First-principles data

Compound	Case	Method	Remark	ΔH_298 with respect to the isolated reactants [kJ mol⁻¹]
product complex of the gas-phase ligand exchange Sc(N(CH3)2)3 + Zn(C2H5)2 → Sc(N(CH3)2)2(C2H5) + Zn(N(CH3)2)(C2H5)	singlet state	r2SCAN-D4//ωB97X-D3(BJ)	not checked against measurements	-123.4